When a Ge vacancy near the interface of SiO2 on Si0.75Ge0.25(110) strained to Si (6.8 Å into the Si0.75Ge0.25 from interface 1, at a site bonded to 1 Ge + 3 Si) is calculated with HSE (remark: one site in one model; a nearby site is lower; a lower state of another sort isn't counted; this method missed its lab check), the vertical transition level relative to the valence band maximum of Si0.75Ge0.25, q = 0 → -1 is 0.71 eV, the E_rel (q: 0 → -1, after the vertical transition) is 0.21 eV, the vertical transition level relative to the valence band maximum of Si0.75Ge0.25, q = -1 → 0 is 0.29 eV, the E_rel (q: -1 → 0, after the vertical transition) is 0.20 eV and the configuration coordinate displacement ΔQ for the 0/-1 transition is 4.8 amu^½ Å.

When N on Si's site near the interface of pseudomorphic Si0.75Ge0.25 on Si(001) (3.1 Å inside the Si0.75Ge0.25 layer from interface no. 1, 4-fold Si coordination) is calculated with HSE (remark: one site in one model; this method missed its lab check; includes rebonding), the vertical transition level relative to the valence band maximum of Si0.75Ge0.25, q = +1 → 0 is 0.52 eV, the E_rel (q: +1 → 0, after the vertical transition) is 0.41 eV and the configuration coordinate displacement ΔQ for the +1/0 transition is 5.6 amu^½ Å.